{"formula": "Tl3SeI", "sg": "I4mm", "xc": "r2SCAN+rVV10", "cell volume per atom [Å³/atom]": 32.1}
{"formula": "titanium niobium germanide TiNb2Ge2", "sg": "P4/mbm, tetragonal", "xc": "r2SCAN", "net spin moment [μB per atom]": 0.00}
{"formula": "CaMgAl4", "sg": "F-43m", "xc": "r2SCAN", "width of the spectral range with hyperbolic behavior [eV]": 0.00, "CIELAB chroma C*ab": 3, "L* value": 87, "color coordinate a*": -2, "color coordinate b*": -2, "smallest eigenvalue of the plasma frequency tensor [eV]": 6.83}
{"formula": "cesium copper titanium selenide Cs3CuTiSe4", "sg": "P2/c, monoclinic", "case": "temperature: 300", "xc": "r2SCAN", "max. principal κL (300 K, BTE, r2SCAN) [W m-1 K-1]": 0.50, "lowest directional κL at 300 K (r2SCAN, phonon BTE) [W m-1 K-1]": 0.19, "r2SCAN Boltzmann-transport lattice thermal conductivity anisotropy (highest/lowest direction) at 300 K": 2.58, "κL (avg., isotopically pure, 300 K, r2SCAN-BTE) [W m-1 K-1]": 0.34, "r2SCAN average phonon linewidth-to-frequency ratio at 300 K [%]": 6.2, "relative coherence contribution to the lattice thermal conductivity at 300 K (r2SCAN) [%]": 30}
{"formula": "hexagonal NbB2", "xc": "PBEsol, fully quasi-harmonic", "PBEsol orientation-averaged coefficient of linear thermal expansion α at 300 K in the full quasiharmonic approximation [10⁻⁶/K]": 5.9, "experiment": "linear thermal expansion coefficient 8 10⁻⁶/K"}
{"formula": "BaAgTeF", "sg": "P4/nmm", "xc": "G0W0 with spin-orbit coupling", "computed band gap [eV]": 2.60}
{"formula": "Ba2Si3O8", "sg": "P21/c", "xc": "r2SCAN", "density ρ [g cm⁻³]": 3.95, "formation energy ΔEcp relative to the most competing phases [meV per atom]": 0, "cohesive energy [eV/atom]": 6.34, "experiment": "density 3.93 g/cm³"}
{"formula": "nickel copper cadmium nitride Ni2CuCdN", "sg": "P4/mmm, tetragonal", "xc": "r2SCAN", "net spin moment [μB per atom]": 0.00}